Simulation summary

| formula | space group | case | method | result |
|---|---|---|---|---|
| monoclinic VSnS2Se2 | Pm | isolated sheet, 1 layer | PBE+D3(BJ) | density of states within about 0.2 eV of the Fermi level 0.459 states/eV per atom; spin polarisation near the Fermi level 53.89 % |
| PdNi | P-3m1 | (10-10) surface, 9.2 Å film | DFT-LDA | density of states within about 0.2 eV of the Fermi level 1.705 states/eV per atom; spin polarisation near the Fermi level -67.76 %; largest spin moment on one atom 0.781 μB |